formula  symmetry  method  static εr  lab value
SiO2  Cc  GGA-PBEsol  4  SiO2 (amorphous, vitreous silica): static permittivity 3.8 (293 K)